Simulation summary

With rev-vdW-DF2, we obtain for IrF on CO-precovered Ir(211) (7.3 CO/nm²) (in-plane cell area 1.09 nm²) (remark: the layer rearranges into a higher form than its reference, and a lower one may exist; the layer has a lower arrangement that the search missed) a d_min(Ir_ads-Ir_surf) of 2.57 Å and an intra-adsorbate Ir–F bond length of 1.89 Å.